First-principles data

According to DFT (r2SCAN), monoclinic La2YScS6 (space group No. 14) has an rms displacement of Sc along the a axis at 298 K of 0.093 Å, a u_rms(Sc) along b at 298 K of 0.086 Å, a √⟨u_c²⟩ of Sc at 298 K of 0.087 Å, an rms displacement of S along the a axis at 298 K of 0.105 Å, a u_rms(S) along b at 298 K of 0.096 Å and a √⟨u_c²⟩ of S at 298 K of 0.107 Å.
At the DFT (r2SCAN) level, rhombohedral Ca3Ag2Al7 (space group No. 166) shows a √⟨u_c²⟩ of Ca at 298 K of 0.100 Å, a square root of the mean-square displacement (MSD) of Ca along an axis normal to c at 298 K of 0.091 Å, a √⟨u_c²⟩ of Ag at 298 K of 0.082 Å, a square root of the mean-square displacement (MSD) of Ag along an axis normal to c at 298 K of 0.111 Å, a √⟨u_c²⟩ of Al at 298 K of 0.089 Å and a square root of the mean-square displacement (MSD) of Al along an axis normal to c at 298 K of 0.092 Å.
According to DFT (r2SCAN), orthorhombic Pd5Al3 (space group No. 55) has an rms displacement of Pd along the a axis at 298 K of 0.081 Å, a u_rms(Pd) along b at 298 K of 0.082 Å, a √⟨u_c²⟩ of Pd at 298 K of 0.077 Å, an rms displacement of Al along the a axis at 298 K of 0.091 Å, a u_rms(Al) along b at 298 K of 0.084 Å and a √⟨u_c²⟩ of Al at 298 K of 0.080 Å.
According to DFT (r2SCAN), tetragonal AgCuPO4 (space group No. 82) has a √⟨u_c²⟩ of Ag at 298 K of 0.140 Å, a square root of the mean-square displacement (MSD) of Ag along an axis normal to c at 298 K of 0.098 Å, a √⟨u_c²⟩ of Cu at 298 K of 0.131 Å, a square root of the mean-square displacement (MSD) of Cu along an axis normal to c at 298 K of 0.080 Å, a √⟨u_c²⟩ of P at 298 K of 0.101 Å and a square root of the mean-square displacement (MSD) of P along an axis normal to c at 298 K of 0.072 Å.
At the DFT (r2SCAN) level, orthorhombic Pr2Tl (space group No. 59) shows an rms displacement of Pr along the a axis at 298 K of 0.129 Å, a u_rms(Pr) along b at 298 K of 0.119 Å, a √⟨u_c²⟩ of Pr at 298 K of 0.130 Å, an rms displacement of Tl along the a axis at 298 K of 0.114 Å, a u_rms(Tl) along b at 298 K of 0.122 Å and a √⟨u_c²⟩ of Tl at 298 K of 0.114 Å.
At the r2SCAN+rVV10 level, tetragonal Ba4BiAsO (space group No. 107) shows a √⟨u_c²⟩ of Ba at 298 K of 0.134 Å, a square root of the mean-square displacement (MSD) of Ba along an axis normal to c at 298 K of 0.137 Å, a √⟨u_c²⟩ of Bi at 298 K of 0.100 Å, a square root of the mean-square displacement (MSD) of Bi along an axis normal to c at 298 K of 0.120 Å, a √⟨u_c²⟩ of As at 298 K of 0.105 Å and a square root of the mean-square displacement (MSD) of As along an axis normal to c at 298 K of 0.123 Å.
At the DFT (r2SCAN) level, orthorhombic AgScSnS4 (space group No. 74) shows an rms displacement of Ag along the a axis at 298 K of 0.154 Å, a u_rms(Ag) along b at 298 K of 0.119 Å, a √⟨u_c²⟩ of Ag at 298 K of 0.130 Å, an rms displacement of Sc along the a axis at 298 K of 0.105 Å, a u_rms(Sc) along b at 298 K of 0.111 Å and a √⟨u_c²⟩ of Sc at 298 K of 0.114 Å.
At the r2SCAN+rVV10 level, BaPdSe2 (space group Cmcm) shows an rms displacement of Ba along the a axis at 298 K of 0.134 Å, a u_rms(Ba) along b at 298 K of 0.102 Å, a √⟨u_c²⟩ of Ba at 298 K of 0.141 Å, an rms displacement of Pd along the a axis at 298 K of 0.104 Å, a u_rms(Pd) along b at 298 K of 0.121 Å and a √⟨u_c²⟩ of Pd at 298 K of 0.098 Å.